First-principles data

With LDA, we obtain for ordered Co2Zr0.5Ti0.5Si2 (P4/mmm) (1/1 SL) a calculated band gap of 0.0 eV.

With LAK, we obtain for SrRhO (P42/mmc) a calculated band gap of 0.0 eV.

With B3LYP, we obtain for Zn2C (Fm-3m) a calculated band gap of 1.0 eV.

With LDA (VWN), we obtain for TiAg (Pmma) a calculated band gap of 0.0 eV.

With HSE06, we obtain for CsK2Au3As2 (R-3m) a calculated band gap of 1.7 eV.

With v2-sregTM, we obtain for PtCu3 (I4/mmm) a calculated band gap of 0.0 eV. Experimentally, PtCu3 (disordered fcc (A1), Fm-3m) has a band gap of 0 eV (metallic, no gap).

Calculations on Cs3CuAgI (P4/mmm) (1 + 1 superlattice) with MS0 yield a calculated band gap of 0.2 eV.

Calculations on cubic perovskite BaNbO3 (Pm-3m) with HSE06 yield a calculated band gap of 0.0 eV.

With mBEEF, we obtain for Y2BiO2 (I4/mmm) a calculated band gap of 0.0 eV. In the lab, Y2BiO2 (I4/mmm) shows a band gap of 0 eV (a metal, no gap).

With r2SCAN+D3(BJ), we obtain for a sheet of SrH2S2 (two layers, turned 180°, H over S) a calculated band gap of 4.2 eV.

Calculations on YCo2Si (Cmcm) with HSE06 yield a calculated band gap of 0.0 eV.

Calculations on LaCoBi2 (P4/nmm) with PBEsol yield a calculated band gap of 0.0 eV.